First-principles data

r2SCAN+rVV10 run on wurtzite AlN doped with 16.7% B on the cation sites, (0001)-oriented film at -2% biaxial strain, single Al40B8N48 special quasirandom structure (remark: the same calculation in HSE06 missed its lab check) finished: theoretical band gap (counting any defect levels) = 5.22 eV